Calculated properties

Calculations on Y2Ga2Sn (No. 65) with r2SCAN yield an EFG Vzz (Y) of -1.30 ×10²¹ V/m², a ηQ(Y) of 0.44, an EFG Vzz (Ga) of 5.18 ×10²¹ V/m², a ηQ(Ga) of 0.54, an absolute value of the nuclear quadrupole coupling constant of gallium of 21.4 MHz and a Ga NQR frequency ν_NQR (highest line) of 11.2 MHz.